compound	space group	functional	remark	ΔE<sub>f</sub> [eV atom⁻¹]
In<sub>4</sub>AuPd	P4/mmm	DFT (r2SCAN)	-	-0.40
Zn<sub>2</sub>Rh<sub>4</sub>TiMg	I-4m2	WC	doubtful: it includes the strain energy of another functional's geometry	-0.64
Ru<sub>2</sub>HgP	Cmcm	LAK	doubtful: it includes the strain energy of another functional's geometry	-0.10
Ag<sub>3</sub>Pt<sub>3</sub>Ru<sub>2</sub>	Pmm2	DFT (r2SCAN)	doubtful: it includes the strain energy of another functional's geometry	0.27